Simulation summary

Hf2N2S (P-3m1), interstitial S, in the growth that favours it most by r²SCAN with HSE06 band edges (remark: further charges may be stable) => ΔE$_f$(q = 0) with the Fermi energy at the VBM 4.24 eV